r²SCAN+U gives Li₃FeV(P₂O₇)₂ in P1 a formation energy of -2.50 eV/atom.

DFT (r2SCAN) predicts that La6GaSn2 in P-62m has a field gradient Vzz (Ga) of -3.83 ×10²¹ V/m², a field gradient's asymmetry (Ga) of 0.01, a quadrupole coupling size (Ga) of 15.9 MHz, a highest NQR line (Ga) of 7.93 MHz, a field gradient Vzz (Sn) of 5.11 ×10²¹ V/m² and a field gradient's asymmetry (Sn) of 0.00.

r²SCAN+rVV10 gives K₂FeVS₄ in Fddd a nearest neighbours (V–S) of 2.19 Å, a nearest neighbours (Fe–S) of 2.27 Å and a nearest neighbours (K–S) of 3.30 Å.

DFT (r2SCAN) gives Pd₄GaBi in Pmna an interband ε2 (3 eV) of 11 and an interband ε2 (5 eV) of 7.0.